| formula | symmetry | method | lowest zone-center optical phonon frequency (negative if imaginary) [cm-1] |
|---|---|---|---|
| MgHg2Te3 | Cc, #9 | PBEsol | 19.63 |
| SnGeSb4Te8 | Pm, #6 | rVV10 | 31.39 |